r²SCAN with half a core hole predicts that an O atom (of a hydroxyl; neighbours Ga at 1.94 Å (which has 5 O), Ga at 1.97 Å (5 O); H at 0.968 Å; 0.97 Å from the defect) at interstitial H (charge +1; as a hydroxyl; nearest metals Ga at 2.4 Å, Ga at 2.5 Å, Ga at 3.0 Å, Ga at 3.3 Å and Ga at 3.4 Å) in glassy Ga2O3 (broadening of 1 eV, energy axis shifted so the ZnO peak matches experiment) (remark: not checked against measurements; a learned potential made the glass) has a cross section at the 1st of 2 maxima in the O K-edge NEXAFS spectrum of 1.31 Mb and an O K-edge absorption cross section at the 2nd of 2 peaks of 1.10 Mb.

PBE0-D3(BJ) on r²SCAN+rVV10 geometries gives the reaction Si-CH3 + HF → Si-F + CH4 of one molecule with one Si-CH3 bond in porous carbon-doped oxide (SiCOH) with a methyl-to-silicon ratio of 2:3 (Si27C18O45H54 supercell) (attack at the Si of one SiO3C1 unit, 1.84 Å bond taken as typical, leaving C attached to 3 H and 1 Si at 110°, 111° and 112° to this bond) (remark: not checked against measurements; the glass is a bond-switching model) a reactant complex energy with respect to the isolated molecule and the empty glass of -0.46 eV.

r²SCAN gives carbon-doped silicon (Fd-3m) with a substitutional dopant concentration of 9.2×10²⁰ cm⁻³ (1.85 at.%) (periodic dopants in charge state q = 0, undoped lattice parameters from r2SCAN) (remark: not checked against measurements) a calculated shift in band-gap energy when only the dopants' lattice strain is included of -0.036 eV.

a collision-limit estimate on r²SCAN-D4//PBE0-D3(BJ) gives the gas-phase reaction Ru(PF3)3 → Ru(PF3)2 + PF3 (remark: not checked against measurements; a ground state's spin is unsure) a log10 of an upper bound on the high-pressure rate constant in s⁻¹ at 200 °C of -0.8, a log10 of an upper bound on the high-pressure rate constant in s⁻¹ at 300 °C of 2.6 and a log10 of an upper bound on the high-pressure rate constant in s⁻¹ at 400 °C of 5.0.

optB88-vdW//rev-vdW-DF2 predicts that cyclo[CH2CH2CH2CH2CH2CH2]/TiSi(210) (Si termination, b < c < a) (remark: the same calculation in rev-vdW-DF2 missed its lab check) has an adsorption energy E_ads (negative = bound) of -0.69 eV and a formation energy relative to CH4(g) and H2(g) of 3.14 eV.

r²SCAN + transition-state theory with r²SCAN vibrations gives the Rh adatom on the Si-terminated RhSi(011) surface (MnP structure) (bulk-truncated surface, most stable termination) (remark: this method missed its lab check on pure metals' adatoms; may include the magnetism of the slab's underside; uses lower magnetic states in which it wasn't relaxed) a base-10 logarithm of the defect diffusion coefficient (cm²/s) parallel to [100] at 300 °C of -14.8, a log10 of the surface mass-transport diffusivity δD (cm³/s) at 100 °C along [100], stoichiometric crystal of -48.1, a log10 of the surface mass-transport diffusivity δD (cm³/s) at 300 °C along [100], stoichiometric crystal of -34.5 and a log10 of the surface mass-transport diffusivity δD (cm³/s) at 400 °C along [100], stoichiometric crystal of -30.7.

r²SCAN ΔSCF gives a Ti atom (bonded to 5 N at 2.05 to 2.15 Å and 1 O at 2.16 Å; bonded to the added O; in the electrode's outer plane) at interstitial O (2.1 Å into the monoclinic HfO2(010) from the electrode's outer plane) in a stack of TiN(001)/HfO2(010)/TiN(001) heterostructure with HfO2 in the monoclinic phase (remark: atoms' shifts narrowly missed their lab check; one small model of the interface; the stack has a lower, rebuilt form; includes a wider rearrangement of the stack; atoms move off their sites) a Ti 2p3/2 BE (vs. EF, calibrated to one measured line) of 455.19 eV and a Ti 2p BE shift vs. the mean BE inside the defect-free electrode of 0.10 eV.

RPBE predicts that a threefold-coordinated Ga with a dangling bond, bonded to two As and one O, near the interface of Al2O3 on the Ga-terminated GaAs(001) surface (0.5 Å into the GaAs from interface 2, the lower cation-terminated (001) face of GaAs against Al2O3, total charge 0, reaction: Ga• + H2 → Ga-H + H) (remark: one path at one site in one model; the released atom ends up bonded, not free; not checked against measurements) has an activation barrier in the forward direction of 0.71 eV, an activation energy of the reverse reaction of 0.31 eV and a ΔE_rxn of 0.40 eV.

r²SCAN+rVV10 predicts that wurtzite-structure ZnO with 2.08% cation-site occupancy by silicon and 2.08% charge-compensating metal-site vacancies (zero external stress, random alloy modelled by one Zn46SiO48 SQS) has a mean Bader net atomic charge on zinc of 1.29 e, a mean Bader net atomic charge on silicon of 3.30 e and a mean Bader net atomic charge on oxygen of -1.31 e.

rev-vdW-DF2 predicts that the conversion of adsorbed Al(C2H5)3 and adsorbed RhF6 into adsorbed Al(C2H5)3F and adsorbed RhF5 on Al/Rh-terminated RhAl(110) (remark: this method missed its lab check; a lower minimum lies just before the saddle; the saddle is mainly another motion than the bond's breaking; further bonds break past the saddle; the top lies below the separated reactants or products) has a transition-state energy relative to the separately adsorbed reactants of -1.10 eV.

ωB97X-D3(BJ) gives the transition state of the gas-phase ligand metathesis of HfF4 with SiH2Cl2 yielding HfHF3 and SiHCl2F (S = 0 pathway, step 2 of 2) an imaginary frequency ν‡ (absolute value) of 57 cm⁻¹ and a net charge of the first reactant fragment from Hirshfeld population analysis of -0.11 e.

HSE06 on r²SCAN geometries predicts that an O atom (bonded to 2 In and 2 Zn at 1.99 to 2.21 Å) in amorphous oxide with a metal composition of In:Ga:Zn = 2:1:1 (non-defective cell, melt-quench realization 6) (remark: such values missed their lab check; a learned potential made the glass) has an electric quadrupole coupling constant C_Q of the O-17 nucleus of 4.77 MHz.